Simulation summary

PBE predicts that HfNbV2O8 (C2/m) ((100)-plane biaxial strain: +2.4%) (remark: doubtful) has a density of states within about 0.4 eV of the Fermi energy of 0.499 states/eV per atom, a spin polarisation in the vicinity of the Fermi level of 98.99 % and a ΔE vs. the undeformed cell of 11.01 meV per atom. LDA gives magnetite (Fe3O4) (remark: not the ground state) a density of states within about 0.4 eV of the Fermi energy of 0.784 states/eV per atom, a spin polarisation in the vicinity of the Fermi level of -42.97 % and a maximum local spin moment of 4.088 μB. In the lab, it shows an ordered moment of 3.7 μB (powder, for Fe, 298 K, B (octahedral) site, room temperature uncertain). PBE gives AuCuMn2Sb2 (Cm) ([001] axis strained uniaxially by +1%) a density of states within about 0.4 eV of the Fermi energy of 0.353 states/eV per atom, a maximum local spin moment of 4.065 μB, a ΔE vs. the undeformed cell of 0.312 meV per atom and a uniaxial normal stress (compression negative) of 0.523 GPa. PBE predicts that V2Al5 (P4/mbm) ((001)-plane biaxial strain: +0.5%) has a density of states within about 0.4 eV of the Fermi energy of 0.603 states/eV per atom. r2SCAN gives NiFe (Fd-3m) a density of states within about 0.4 eV of the Fermi energy of 0.704 states/eV per atom, a spin polarisation in the vicinity of the Fermi level of -65.47 % and a maximum local spin moment of 2.847 μB. In experiments on Fe0.5Ni0.5 (alloy, Fm-3m), the ordered moment is 2.6 μB (for Fe, neutron diffraction and magnetometry). SCAN predicts that Ru5Pt (Pmmn) ((001)-plane biaxial strain: -0.75%) has a density of states within about 0.4 eV of the Fermi energy of 0.874 states/eV per atom. LDA gives AlB3P4 (C2/m) (remark: doubtful) a density of states within about 0.4 eV of the Fermi energy of 0.146 states/eV per atom. PBE+D3(BJ) predicts that W3ZrSe8 (Pmm2) has a density of states within about 0.4 eV of the Fermi energy of 0.318 states/eV per atom.